Computed values

At the r2SCAN + T-matrix and Boltzmann transport level, an oxygen atom occupying a carbon lattice site in 4H-silicon carbide (4H stacking, hexagonal C position, uncharged defect, O relaxed off-centre, N$_{def}$ = 1·10²⁰ cm⁻³) (remark: this method missed its lab check; rough, as a distortion around the defect is nearly unstable) shows an avg. phonon-defect relaxation rate 1/τ$_{def}$ (f = 2 THz) of 19 ns⁻¹, an avg. phonon-defect relaxation rate 1/τ$_{def}$ (f = 3 THz) of 460 ns⁻¹, an avg. phonon-defect relaxation rate 1/τ$_{def}$ (f = 4 THz) of 58 ns⁻¹, an avg. phonon-defect relaxation rate 1/τ$_{def}$ (f = 6 THz) of 100 ns⁻¹, an avg. phonon-defect relaxation rate 1/τ$_{def}$ (f = 8 THz) of 110 ns⁻¹ and an avg. phonon-defect relaxation rate 1/τ$_{def}$ (f = 12 THz) of 97 ns⁻¹.
According to PBEsol (partly with r2SCAN force constants) + T-matrix and Boltzmann transport, a nitrogen atom occupying an oxygen lattice site in beta-gallium(III) oxide (N off-center from the threefold O site adjoining two tetrahedrally coordinated Ga, charge state +1, at 1×10²⁰ defects cm⁻³, excluding scattering by free carriers) (remark: the same calculation in r2SCAN missed its lab check on dopants that give free carriers; the defect's scattering is probably a little low; the longest shear waves are probably too slow) has an avg. phonon-defect relaxation rate 1/τ$_{def}$ (f = 1 THz) of 0.21 ns⁻¹.
At the HSE06 (partly with r2SCAN force constants) + T-matrix and Boltzmann transport level, a silicon atom occupying a phosphorus lattice site in zinc-blende aluminum phosphide (F-43m) (q = -1, n$_{def}$ = 1 × 10²⁰ cm⁻³, no scattering by free carriers) (remark: the same calculation in r2SCAN missed its lab check on dopants that give free carriers; the defect's scattering is probably a little low; the change in the bonds probably reaches beyond the atoms calculated) shows an avg. phonon-defect relaxation rate 1/τ$_{def}$ (f = 1 THz) of 0.014 ns⁻¹, an avg. phonon-defect relaxation rate 1/τ$_{def}$ (f = 1.5 THz) of 0.077 ns⁻¹, an avg. phonon-defect relaxation rate 1/τ$_{def}$ (f = 2 THz) of 0.27 ns⁻¹, an avg. phonon-defect relaxation rate 1/τ$_{def}$ (f = 3 THz) of 2.6 ns⁻¹, an avg. phonon-defect relaxation rate 1/τ$_{def}$ (f = 4 THz) of 23 ns⁻¹ and an avg. phonon-defect relaxation rate 1/τ$_{def}$ (f = 6 THz) of 29 ns⁻¹.
According to PBEsol (partly with r2SCAN force constants) + T-matrix and Boltzmann transport, a hafnium atom occupying an aluminum lattice site in α-aluminum oxide (R-3c) (q = +1, n$_{def}$ = 1 × 10²⁰ cm⁻³, no scattering by free carriers) (remark: the same calculation in r2SCAN missed its lab check on dopants that give free carriers; the defect's scattering is probably a little low) has an avg. phonon-defect relaxation rate 1/τ$_{def}$ (f = 2 THz) of 6.2 ns⁻¹, an avg. phonon-defect relaxation rate 1/τ$_{def}$ (f = 3 THz) of 230 ns⁻¹, an avg. phonon-defect relaxation rate 1/τ$_{def}$ (f = 4 THz) of 290 ns⁻¹, an avg. phonon-defect relaxation rate 1/τ$_{def}$ (f = 6 THz) of 87 ns⁻¹, an avg. phonon-defect relaxation rate 1/τ$_{def}$ (f = 8 THz) of 100 ns⁻¹ and an avg. phonon-defect relaxation rate 1/τ$_{def}$ (f = 12 THz) of 130 ns⁻¹.
At the PBEsol (partly with r2SCAN force constants) + T-matrix and Boltzmann transport level, a germanium atom occupying a gallium lattice site in indium gallium zinc oxide (R3m) (ordered model, q = +1, n$_{def}$ = 1×10²⁰ cm⁻³, without phonon-carrier scattering) (remark: the same calculation in r2SCAN missed its lab check on dopants that give free carriers; the defect's scattering is probably a little low; the real, disordered material conducts heat much less well) shows an avg. phonon-defect relaxation rate 1/τ$_{def}$ (f = 0.5 THz) of 0.0025 ns⁻¹, an avg. phonon-defect relaxation rate 1/τ$_{def}$ (f = 1 THz) of 0.035 ns⁻¹, an avg. phonon-defect relaxation rate 1/τ$_{def}$ (f = 1.5 THz) of 0.15 ns⁻¹, an avg. phonon-defect relaxation rate 1/τ$_{def}$ (f = 2 THz) of 0.56 ns⁻¹, an avg. phonon-defect relaxation rate 1/τ$_{def}$ (f = 3 THz) of 8.0 ns⁻¹ and an avg. phonon-defect relaxation rate 1/τ$_{def}$ (f = 4 THz) of 8.8 ns⁻¹.
At the PBEsol (partly with r2SCAN force constants) + T-matrix and Boltzmann transport level, a magnesium atom occupying a gallium lattice site in zinc-blende gallium phosphide (F-43m) (q = -1, n$_{def}$ = 1 × 10²⁰ cm⁻³, no scattering by free carriers) (remark: the same calculation in r2SCAN missed its lab check on dopants that give free carriers; the defect's scattering is probably a little low) shows an avg. phonon-defect relaxation rate 1/τ$_{def}$ (f = 0.5 THz) of 0.016 ns⁻¹, an avg. phonon-defect relaxation rate 1/τ$_{def}$ (f = 1 THz) of 0.26 ns⁻¹, an avg. phonon-defect relaxation rate 1/τ$_{def}$ (f = 1.5 THz) of 1.6 ns⁻¹, an avg. phonon-defect relaxation rate 1/τ$_{def}$ (f = 2 THz) of 9.1 ns⁻¹ and an avg. phonon-defect relaxation rate 1/τ$_{def}$ (f = 3 THz) of 29 ns⁻¹.
At the r2SCAN + T-matrix and Boltzmann transport level, interstitial N in C (Fd-3m) (neutral, 1 unpaired electron, 1e20 defects/cm³) (remark: this method missed its lab check; leaves out scattering by the defect's spin or reorientation) shows an avg. phonon-defect relaxation rate 1/τ$_{def}$ (f = 4 THz) of 0.23 ns⁻¹, an avg. phonon-defect relaxation rate 1/τ$_{def}$ (f = 6 THz) of 1.4 ns⁻¹, an avg. phonon-defect relaxation rate 1/τ$_{def}$ (f = 8 THz) of 6.1 ns⁻¹, an avg. phonon-defect relaxation rate 1/τ$_{def}$ (f = 12 THz) of 82 ns⁻¹, an avg. phonon-defect relaxation rate 1/τ$_{def}$ (f = 16 THz) of 140 ns⁻¹ and an avg. phonon-defect relaxation rate 1/τ$_{def}$ (f = 24 THz) of 93 ns⁻¹.
At the HSE06 (partly with r2SCAN force constants) + T-matrix and Boltzmann transport level, Ca on Hf's site in monoclinic HfO2 (P21/c) (charge -2, no free-carrier scattering, 1e20 defects/cm³) (remark: the same calculation in r2SCAN missed its lab check on dopants that give free carriers; the defect's scattering is probably a little low; the host's anharmonic force constants fit less well than usual) shows an avg. phonon-defect relaxation rate 1/τ$_{def}$ (f = 1.5 THz) of 1.9 ns⁻¹, an avg. phonon-defect relaxation rate 1/τ$_{def}$ (f = 2 THz) of 5.3 ns⁻¹, an avg. phonon-defect relaxation rate 1/τ$_{def}$ (f = 3 THz) of 28 ns⁻¹, an avg. phonon-defect relaxation rate 1/τ$_{def}$ (f = 4 THz) of 65 ns⁻¹, an avg. phonon-defect relaxation rate 1/τ$_{def}$ (f = 6 THz) of 86 ns⁻¹ and an avg. phonon-defect relaxation rate 1/τ$_{def}$ (f = 8 THz) of 92 ns⁻¹.
At the PBEsol (partly with r2SCAN force constants) + T-matrix and Boltzmann transport level, a silicon atom occupying a zinc lattice site in zincite (zinc oxide) (q = +2, n$_{def}$ = 1 × 10²⁰ cm⁻³, no scattering by free carriers) (remark: the same calculation in r2SCAN missed its lab check on dopants that give free carriers; the defect's scattering is probably a little low) shows an avg. phonon-defect relaxation rate 1/τ$_{def}$ (f = 1.5 THz) of 1.8 ns⁻¹, an avg. phonon-defect relaxation rate 1/τ$_{def}$ (f = 2 THz) of 6.2 ns⁻¹, an avg. phonon-defect relaxation rate 1/τ$_{def}$ (f = 3 THz) of 63 ns⁻¹ and an avg. phonon-defect relaxation rate 1/τ$_{def}$ (f = 4 THz) of 78 ns⁻¹.
At the HSE06 (partly with r2SCAN force constants) + T-matrix and Boltzmann transport level, Pt on In's site in zinc-blende InP (F-43m) (charge -1, no free-carrier scattering, 1e20 defects/cm³) (remark: the same calculation in r2SCAN missed its lab check on dopants that give free carriers; the defect's scattering is probably a little low; rough, as its electronic state depends on the k-points; the force constants are rough) shows an avg. phonon-defect relaxation rate 1/τ$_{def}$ (f = 0.5 THz) of 0.11 ns⁻¹, an avg. phonon-defect relaxation rate 1/τ$_{def}$ (f = 1 THz) of 4.8 ns⁻¹, an avg. phonon-defect relaxation rate 1/τ$_{def}$ (f = 1.5 THz) of 51 ns⁻¹, an avg. phonon-defect relaxation rate 1/τ$_{def}$ (f = 2 THz) of 53 ns⁻¹ and an avg. phonon-defect relaxation rate 1/τ$_{def}$ (f = 3 THz) of 39 ns⁻¹.
According to HSE06 (partly with r2SCAN force constants) + T-matrix and Boltzmann transport, tungsten in an interstitial position in wurtzite aluminum nitride (uncharged defects, concentration 1×10^20 cm^-3) (remark: the same calculation in r2SCAN missed its lab check; from a small supercell, whose images affect the defect strongly) has an avg. phonon-defect relaxation rate 1/τ$_{def}$ (f = 2 THz) of 7.5 ns⁻¹, an avg. phonon-defect relaxation rate 1/τ$_{def}$ (f = 3 THz) of 59 ns⁻¹, an avg. phonon-defect relaxation rate 1/τ$_{def}$ (f = 4 THz) of 250 ns⁻¹, an avg. phonon-defect relaxation rate 1/τ$_{def}$ (f = 6 THz) of 260 ns⁻¹, an avg. phonon-defect relaxation rate 1/τ$_{def}$ (f = 8 THz) of 200 ns⁻¹ and an avg. phonon-defect relaxation rate 1/τ$_{def}$ (f = 12 THz) of 260 ns⁻¹.
According to r2SCAN + T-matrix and Boltzmann transport, a tin atom occupying a silicon lattice site in zinc-blende GeSi (F-43m) (ordered host, 1×10²⁰ defects per cm³ in charge state 0) (remark: this method missed its lab check; the real, disordered material conducts heat much less well) has an avg. phonon-defect relaxation rate 1/τ$_{def}$ (f = 0.5 THz) of 0.017 ns⁻¹, an avg. phonon-defect relaxation rate 1/τ$_{def}$ (f = 1 THz) of 0.37 ns⁻¹, an avg. phonon-defect relaxation rate 1/τ$_{def}$ (f = 1.5 THz) of 3.8 ns⁻¹, an avg. phonon-defect relaxation rate 1/τ$_{def}$ (f = 2 THz) of 74 ns⁻¹, an avg. phonon-defect relaxation rate 1/τ$_{def}$ (f = 3 THz) of 61 ns⁻¹ and an avg. phonon-defect relaxation rate 1/τ$_{def}$ (f = 4 THz) of 39 ns⁻¹.
According to r2SCAN + T-matrix and Boltzmann transport, a hydrogen atom occupying an arsenic lattice site in zinc-blende aluminum arsenide (1×10²⁰ cm⁻³ defects in the +2 charge state, H displaced from the lattice site on relaxation, without phonon–carrier scattering) (remark: this method missed its lab check on dopants that give free carriers; the defect's scattering is probably a little low) has an avg. phonon-defect relaxation rate 1/τ$_{def}$ (f = 0.5 THz) of 0.099 ns⁻¹, an avg. phonon-defect relaxation rate 1/τ$_{def}$ (f = 1 THz) of 1.8 ns⁻¹, an avg. phonon-defect relaxation rate 1/τ$_{def}$ (f = 1.5 THz) of 12 ns⁻¹, an avg. phonon-defect relaxation rate 1/τ$_{def}$ (f = 2 THz) of 58 ns⁻¹, an avg. phonon-defect relaxation rate 1/τ$_{def}$ (f = 3 THz) of 100 ns⁻¹ and an avg. phonon-defect relaxation rate 1/τ$_{def}$ (f = 4 THz) of 110 ns⁻¹.
According to PBEsol (partly with r2SCAN force constants) + T-matrix and Boltzmann transport, a chromium atom occupying a boron lattice site in zinc-blende boron phosphide (F-43m) (neutral charge state, spin moment 3 μ$_B$, defect density 1×10²⁰ cm⁻³) (remark: the same calculation in r2SCAN missed its lab check; leaves out scattering by the defect's spin or reorientation; rough, as its electronic state depends on the k-points; sensitive to a small gap between the defect's levels) has an avg. phonon-defect relaxation rate 1/τ$_{def}$ (f = 1.5 THz) of 18 ns⁻¹, an avg. phonon-defect relaxation rate 1/τ$_{def}$ (f = 2 THz) of 1200 ns⁻¹, an avg. phonon-defect relaxation rate 1/τ$_{def}$ (f = 3 THz) of 41 ns⁻¹, an avg. phonon-defect relaxation rate 1/τ$_{def}$ (f = 4 THz) of 170 ns⁻¹, an avg. phonon-defect relaxation rate 1/τ$_{def}$ (f = 6 THz) of 200 ns⁻¹ and an avg. phonon-defect relaxation rate 1/τ$_{def}$ (f = 8 THz) of 160 ns⁻¹.
According to r2SCAN + T-matrix and Boltzmann transport, an arsenic atom occupying a nitrogen lattice site in c-boron nitride (q = +2, n$_{def}$ = 1 × 10²⁰ cm⁻³, no scattering by free carriers) (remark: this method missed its lab check on dopants that give free carriers; the defect's scattering is probably a little low; rough, as its electronic state depends on the k-points; the force constants are rough) has an avg. phonon-defect relaxation rate 1/τ$_{def}$ (f = 3 THz) of 2.1 ns⁻¹, an avg. phonon-defect relaxation rate 1/τ$_{def}$ (f = 4 THz) of 8.6 ns⁻¹, an avg. phonon-defect relaxation rate 1/τ$_{def}$ (f = 6 THz) of 210 ns⁻¹, an avg. phonon-defect relaxation rate 1/τ$_{def}$ (f = 8 THz) of 490 ns⁻¹, an avg. phonon-defect relaxation rate 1/τ$_{def}$ (f = 12 THz) of 240 ns⁻¹ and an avg. phonon-defect relaxation rate 1/τ$_{def}$ (f = 16 THz) of 200 ns⁻¹.
According to HSE06 (partly with r2SCAN force constants) + T-matrix and Boltzmann transport, silicon in an interstitial position in zinc-blende gallium arsenide (F-43m) (q = +2, n$_{def}$ = 1 × 10²⁰ cm⁻³, no scattering by free carriers) (remark: the same calculation in r2SCAN missed its lab check on dopants that give free carriers; the defect's scattering is probably a little low; from a small supercell, whose images affect the defect strongly) has an avg. phonon-defect relaxation rate 1/τ$_{def}$ (f = 0.5 THz) of 0.0082 ns⁻¹, an avg. phonon-defect relaxation rate 1/τ$_{def}$ (f = 1 THz) of 0.18 ns⁻¹, an avg. phonon-defect relaxation rate 1/τ$_{def}$ (f = 1.5 THz) of 2.2 ns⁻¹, an avg. phonon-defect relaxation rate 1/τ$_{def}$ (f = 2 THz) of 29 ns⁻¹, an avg. phonon-defect relaxation rate 1/τ$_{def}$ (f = 3 THz) of 74 ns⁻¹ and an avg. phonon-defect relaxation rate 1/τ$_{def}$ (f = 4 THz) of 270 ns⁻¹.
According to r2SCAN + T-matrix and Boltzmann transport, Hf on Ga's site in wurtzite GaN (P63mc) (charge +1, no free-carrier scattering, 1e20 defects/cm³) (remark: this method missed its lab check on dopants that give free carriers; the defect's scattering is probably a little low) has an avg. phonon-defect relaxation rate 1/τ$_{def}$ (f = 1 THz) of 0.20 ns⁻¹, an avg. phonon-defect relaxation rate 1/τ$_{def}$ (f = 1.5 THz) of 1.3 ns⁻¹, an avg. phonon-defect relaxation rate 1/τ$_{def}$ (f = 2 THz) of 6.0 ns⁻¹, an avg. phonon-defect relaxation rate 1/τ$_{def}$ (f = 3 THz) of 120 ns⁻¹, an avg. phonon-defect relaxation rate 1/τ$_{def}$ (f = 4 THz) of 81 ns⁻¹ and an avg. phonon-defect relaxation rate 1/τ$_{def}$ (f = 6 THz) of 34 ns⁻¹.
At the PBEsol (partly with r2SCAN force constants) + T-matrix and Boltzmann transport level, H on N's site in wurtzite InN (P63mc) (charge +2, no free-carrier scattering, 1e20 defects/cm³) (remark: the same calculation in r2SCAN missed its lab check on dopants that give free carriers; the defect's scattering is probably a little low; the host's gap nearly or wholly closes in this functional; rough, as an atom is too loosely held to be harmonic) shows an avg. phonon-defect relaxation rate 1/τ$_{def}$ (f = 0.5 THz) of 0.043 ns⁻¹, an avg. phonon-defect relaxation rate 1/τ$_{def}$ (f = 1 THz) of 2.1 ns⁻¹, an avg. phonon-defect relaxation rate 1/τ$_{def}$ (f = 1.5 THz) of 150 ns⁻¹, an avg. phonon-defect relaxation rate 1/τ$_{def}$ (f = 2 THz) of 51 ns⁻¹, an avg. phonon-defect relaxation rate 1/τ$_{def}$ (f = 3 THz) of 61 ns⁻¹ and an avg. phonon-defect relaxation rate 1/τ$_{def}$ (f = 4 THz) of 55 ns⁻¹.
At the PBEsol (partly with r2SCAN force constants) + T-matrix and Boltzmann transport level, sulfur on a lattice site in diamond cubic silicon (Fd-3m) (charge state +1, 1 unpaired electron, free-carrier scattering neglected, defect concentration 1 × 10²⁰ cm⁻³) (remark: the same calculation in r2SCAN missed its lab check on dopants that give free carriers; leaves out scattering by the defect's spin or reorientation; from a small supercell, whose images affect the defect strongly) shows an avg. phonon-defect relaxation rate 1/τ$_{def}$ (f = 1 THz) of 0.37 ns⁻¹, an avg. phonon-defect relaxation rate 1/τ$_{def}$ (f = 1.5 THz) of 2.2 ns⁻¹, an avg. phonon-defect relaxation rate 1/τ$_{def}$ (f = 2 THz) of 9.8 ns⁻¹, an avg. phonon-defect relaxation rate 1/τ$_{def}$ (f = 3 THz) of 130 ns⁻¹, an avg. phonon-defect relaxation rate 1/τ$_{def}$ (f = 4 THz) of 79 ns⁻¹ and an avg. phonon-defect relaxation rate 1/τ$_{def}$ (f = 6 THz) of 77 ns⁻¹.
According to HSE06 (partly with r2SCAN force constants) + T-matrix and Boltzmann transport, a sodium atom occupying a magnesium lattice site in rock-salt magnesium oxide (q = -1, n$_{def}$ = 1 × 10²⁰ cm⁻³, no scattering by free carriers) (remark: the same calculation in r2SCAN missed its lab check on dopants that give free carriers; the defect's scattering is probably a little low) has an avg. phonon-defect relaxation rate 1/τ$_{def}$ (f = 2 THz) of 0.046 ns⁻¹, an avg. phonon-defect relaxation rate 1/τ$_{def}$ (f = 3 THz) of 0.26 ns⁻¹, an avg. phonon-defect relaxation rate 1/τ$_{def}$ (f = 4 THz) of 0.86 ns⁻¹, an avg. phonon-defect relaxation rate 1/τ$_{def}$ (f = 6 THz) of 5.0 ns⁻¹, an avg. phonon-defect relaxation rate 1/τ$_{def}$ (f = 8 THz) of 38 ns⁻¹ and an avg. phonon-defect relaxation rate 1/τ$_{def}$ (f = 12 THz) of 81 ns⁻¹.
According to PBEsol (partly with r2SCAN force constants) + T-matrix and Boltzmann transport, a boron atom occupying a nitrogen lattice site in beta-silicon nitride (P6$_3$/m) (2c position of the N sublattice (on the triad axis), uncharged, B displaced from the site on relaxation, 1E20 defects/cm3) (remark: the same calculation in r2SCAN missed its lab check; this method makes the pure crystal's conductivity far too high) has an avg. phonon-defect relaxation rate 1/τ$_{def}$ (f = 2 THz) of 0.58 ns⁻¹, an avg. phonon-defect relaxation rate 1/τ$_{def}$ (f = 3 THz) of 5.4 ns⁻¹, an avg. phonon-defect relaxation rate 1/τ$_{def}$ (f = 4 THz) of 6.1 ns⁻¹, an avg. phonon-defect relaxation rate 1/τ$_{def}$ (f = 6 THz) of 72 ns⁻¹, an avg. phonon-defect relaxation rate 1/τ$_{def}$ (f = 8 THz) of 100 ns⁻¹ and an avg. phonon-defect relaxation rate 1/τ$_{def}$ (f = 12 THz) of 110 ns⁻¹.
According to r2SCAN + T-matrix and Boltzmann transport, phosphorus in an interstitial position in diamond-cubic germanium (q = +1, n$_{def}$ = 1 × 10²⁰ cm⁻³, no scattering by free carriers) (remark: this method missed its lab check on dopants that give free carriers) has an avg. phonon-defect relaxation rate 1/τ$_{def}$ (f = 0.5 THz) of 1.4 ns⁻¹, an avg. phonon-defect relaxation rate 1/τ$_{def}$ (f = 1 THz) of 180 ns⁻¹, an avg. phonon-defect relaxation rate 1/τ$_{def}$ (f = 1.5 THz) of 58 ns⁻¹, an avg. phonon-defect relaxation rate 1/τ$_{def}$ (f = 2 THz) of 88 ns⁻¹, an avg. phonon-defect relaxation rate 1/τ$_{def}$ (f = 3 THz) of 73 ns⁻¹ and an avg. phonon-defect relaxation rate 1/τ$_{def}$ (f = 4 THz) of 62 ns⁻¹.
At the PBEsol (partly with r2SCAN force constants) + T-matrix and Boltzmann transport level, an arsenic atom occupying an oxygen lattice site in bixbyite indium(III) oxide (Ia-3) (1×10²⁰ cm⁻³ defects in the +1 charge state, As displaced from the lattice site on relaxation, without phonon–carrier scattering) (remark: the same calculation in r2SCAN missed its lab check on dopants that give free carriers; the defect's scattering is probably a little low) shows an avg. phonon-defect relaxation rate 1/τ$_{def}$ (f = 0.5 THz) of 0.19 ns⁻¹, an avg. phonon-defect relaxation rate 1/τ$_{def}$ (f = 1 THz) of 3.8 ns⁻¹, an avg. phonon-defect relaxation rate 1/τ$_{def}$ (f = 1.5 THz) of 37 ns⁻¹, an avg. phonon-defect relaxation rate 1/τ$_{def}$ (f = 2 THz) of 150 ns⁻¹, an avg. phonon-defect relaxation rate 1/τ$_{def}$ (f = 3 THz) of 110 ns⁻¹ and an avg. phonon-defect relaxation rate 1/τ$_{def}$ (f = 4 THz) of 100 ns⁻¹.
According to r2SCAN + T-matrix and Boltzmann transport, an oxygen atom occupying an arsenic lattice site in cubic boron arsenide (F-43m) (1×10²⁰ cm⁻³ defects in the +1 charge state, O displaced from the lattice site on relaxation, without phonon–carrier scattering) (remark: this method missed its lab check on dopants that give free carriers) has an avg. phonon-defect relaxation rate 1/τ$_{def}$ (f = 1.5 THz) of 1.3 ns⁻¹, an avg. phonon-defect relaxation rate 1/τ$_{def}$ (f = 2 THz) of 4.1 ns⁻¹, an avg. phonon-defect relaxation rate 1/τ$_{def}$ (f = 3 THz) of 23 ns⁻¹, an avg. phonon-defect relaxation rate 1/τ$_{def}$ (f = 4 THz) of 87 ns⁻¹, an avg. phonon-defect relaxation rate 1/τ$_{def}$ (f = 6 THz) of 99 ns⁻¹ and an avg. phonon-defect relaxation rate 1/τ$_{def}$ (f = 8 THz) of 100 ns⁻¹.